First-principles data

Co2Ni6Pd (C2/m, no. 12) by PBEsol -> lattice parameter along the a axis 7.888 Å, b lattice parameter 3.503 Å, unit-cell parameter c 7.496 Å, crystallographic density Dx 9.741 g/cc, avg. NN distance rNN 2.439 Å, ∠(a, c) of the conventional cell 108.4 deg
BrC2KN2 (C2/m, no. 12) by r2SCAN -> lattice parameter along the a axis 7.170 Å, b lattice parameter 4.429 Å, unit-cell parameter c 8.848 Å, crystallographic density Dx 2.024 g/cc, avg. NN distance rNN 1.602 Å, avg. distance from Br to its 2 NNs 2.104 Å